Q: What does r²SCAN give for Zn2Sn3O8 (space group C2/m)?
A: The max. Γ phonon freq. (computed cell) is 676.7 cm⁻¹.

Q: What does SevenNet-0 (machine-learned potential) give for Sc2PdLi (space group Immm)?
A: The max. Γ phonon freq. (computed cell) is 287.6 cm⁻¹.

Q: What does r²SCAN give for NaSbTe2 (space group C2/m)?
A: The max. Γ phonon freq. (computed cell) is 164.5 cm⁻¹.

Task: estimate the PET-OMAD-S (machine-learned potential) result for Ta2Zr (space group C2/m).
Answer: max. Γ phonon freq. (computed cell) 159.2 cm⁻¹

Task: estimate the MACE-MPA-0 (machine-learned potential) result for CaBiSbTiO6 (space group R3).
Answer: max. Γ phonon freq. (computed cell) 625.5 cm⁻¹

Q: What does r²SCAN give for In2Al4AsPSb4 (space group Cm)?
A: The max. Γ phonon freq. (computed cell) is 341.7 cm⁻¹ and the ΔE_mix vs. P3m1 InAl2PSb2 and P3m1 InAl2AsSb2 is -0.324 meV per atom.

Task: estimate the GGA-PBEsol result for Ga2AsP (space group Cmmm).
Answer: max. Γ phonon freq. (computed cell) 379.8 cm⁻¹ and ΔE_mix vs. P42/mnm GaAs and P42/mnm GaP 3.994 meV per atom

Q: What does rVV10 give for BiSbTe3 (space group C2/m)?
A: The max. Γ phonon freq. (computed cell) is 149.0 cm⁻¹ and the ΔE_mix vs. P-3m1 Sb2Te3 and P-3m1 Bi2Te3 is 1.051 meV per atom.

Q: What does PET-OMat-S (machine-learned potential) give for ScNi3B2 (space group P6/mmm)?
A: The max. Γ phonon freq. (computed cell) is 684.5 cm⁻¹.

Q: What does r²SCAN give for chalcopyrite ZnSnAs2?
A: The max. Γ phonon freq. (computed cell) is 236.0 cm⁻¹.

Task: estimate the rVV10 result for InBr3 (space group C2/m).
Answer: max. Γ phonon freq. (computed cell) 189.9 cm⁻¹

Q: What does r²SCAN give for SrCa2Zn2P4 (space group C2/m)?
A: The max. Γ phonon freq. (computed cell) is 445.2 cm⁻¹ and the ΔE_mix vs. C2/m Sr3Zn2P4 and C2/m Ca3Zn2P4 is 25.34 meV per atom.

Q: What does PET-OMat-S (machine-learned potential) give for Ag3AuTe2 (space group R32)?
A: The max. Γ phonon freq. (computed cell) is 179.3 cm⁻¹.

Task: estimate the Hartree-Fock result for SrCaTi2SnO8 (space group Cm).
Answer: max. Γ phonon freq. (computed cell) 750.6 cm⁻¹

Task: estimate the SOGGA11 result for SnSi3Ge4 (space group P-43m).
Answer: max. Γ phonon freq. (computed cell) 378.5 cm⁻¹ and ΔE_mix vs. F-43m SiGe and F-43m SnGe 38.82 meV per atom

Q: What does r²SCAN give for Na2LiAg2AuC6 (space group C2)?
A: The max. Γ phonon freq. (computed cell) is 2016 cm⁻¹ and the ΔE_mix vs. R32 Na2LiAg3C6 and R32 Na2LiAu3C6 is -1.809 meV per atom.